## hexagonal barium cobalt nitride (Ba3CoN3) (#176), (10-12) face
r2SCAN results
vacuum work function: 1.83 eV